{"formula": "Ag3Cl3F2", "sg": "Cm", "xc": "r2SCAN meta-GGA", "mean atoms-in-molecules (AIM) charge on Ag [e]": 0.89, "mean atoms-in-molecules (AIM) charge on Cl [e]": -0.43, "mean atoms-in-molecules (AIM) charge on F [e]": -0.70}